Calculations on the aqueous cleavage of the Ge-Si bond of GeH2(SiH3)-SiH3 (a cluster model of SiGe) by H2F3⁻ (3 further explicit waters, etchant at 1 mol/L, direct path with no adduct) with LC-ωPBE-D3(BJ)/SMD//B3LYP-D4 (remark: this method missed its lab check; the change with temperature is unreliable; ωB97M-V's barriers for Ge and SiGe are far above those from measured etch rates) yield a log10 of the reaction rate per bond in 1/s from the Eyring equation at 80 °C with 1 M etchant of -15.4.

Calculations on amorphous In-W-Zn-O (In:W:Zn = 3:1:2) with r2SCAN (remark: a learned potential made the glass; not checked against measurements) yield a percentage of 4-coordinated In of 2 %, a percentage of 5-coordinated In of 43 %, a percentage of 6-coordinated In of 52 % and a percentage of 7-coordinated In of 2 %.